First-principles data

With G0W0 with the Bethe-Salpeter equation (from r²SCAN), we obtain for Ba2ZnSi2O7 [P-421m] an energy of the lowest direct exciton by G0W0 and the Bethe-Salpeter equation of 6.35 eV and a calculated binding energy of the exciton that the optical gap counts of 0.89 eV.
With G0W0 with the Bethe-Salpeter equation (from r²SCAN), we obtain for GaAl2(PO4)3 [C2] an energy of the lowest direct exciton by G0W0 and the Bethe-Salpeter equation of 7.89 eV and a calculated binding energy of the exciton that the optical gap counts of 1.34 eV.